Formula	System	Theory	Remark	Harmonic frequency calculated in the 64-atom host supercell with one k-point [cm^-1]
Si	complex formed by a H interstitial defect and Au at a substitutional site, charge 0, Cs symmetry, local vibrational mode: the highest of 2, mainly a stretch of Au-H	PBEsol at r2SCAN's lattice	the ground state's spin is unsure	1545